Simulation summary

At the r2SCAN+rVV10 level, Ba2Y2Bi2S [I4/mmm, tetragonal] shows a formation energy from the elements of -1.40 eV atom⁻¹.